First-principles data

Within DFT (r2SCAN), monoclinic palladium diphosphide (C2/c, No. 15) is found to have an energy of formation of -0.5 eV per atom.
triclinic La2CrTcO8 (P-1, No. 2) was studied in DFT (r2SCAN), where its energy of formation equals -2.6 eV per atom.